Calculated properties

According to HSE06 on r2SCAN geometries, a Ga atom (bonded to 4 O; 3.52 Å from the defect) at an O vacancy holding one H (charge +1; as H on metal; the missing O was bonded to 1 In, 1 Ga and 1 Zn; nearest metals Ga at 1.6 Å, Zn at 2.1 Å, In at 2.5 Å, Zn at 3.0 Å and In at 3.6 Å) in reduced-density amorphous InGaZnO4 (ρ = 5.24 g cm⁻³) (remark: such values missed their lab check; a learned potential made the glass) has a quadrupole coupling C_Q of ⁷¹Ga of 11.4 MHz.
According to HSE06 on r2SCAN geometries, a Ga atom (bonded to 4 O; 3.79 Å from the defect) at interstitial H (charge -1; as H on metal; nearest metals Ga at 1.7 Å, Ga at 2.0 Å, Ga at 2.5 Å, Zn at 2.9 Å and Ga at 3.1 Å) in amorphous gallium zinc oxide with an atomic Ga:Zn ratio of 5:1 (remark: such values missed their lab check; a learned potential made the glass; usually not the lowest form at this charge) has a quadrupole coupling C_Q of ⁷¹Ga of 14.4 MHz.
At the DFT (r2SCAN) level, a Ga atom (bonded to 5 O; 3.10 Å from the defect) at an O vacancy (charge 0; the missing O was bonded to 2 Ga and 1 Zn; nearest metals Zn at 1.6 Å, Ga at 1.6 Å, Ga at 1.6 Å, Ga at 3.1 Å and Ga at 3.3 Å) in amorphous In-Ga-Zn-O (In:Ga:Zn = 1:2:1) (remark: such values missed their lab check; a learned potential made the glass) shows a quadrupole coupling C_Q of ⁷¹Ga of -11.1 MHz and a field-gradient asymmetry η of 0.20.
According to LAK on r2SCAN geometries, a Ga atom (bonded to 4 O; 2.84 Å from the defect) at an O vacancy holding two H (charge +2; as one H on metal and a hydroxyl; the missing O was bonded to 4 Ga; nearest metals Ga at 1.8 Å, Ga at 2.1 Å, Ga at 2.2 Å, Ga at 2.4 Å and Ga at 3.3 Å) in amorphous Ga2O3 (remark: such values missed their lab check; a learned potential made the glass) has a quadrupole coupling C_Q of ⁷¹Ga of -18.4 MHz.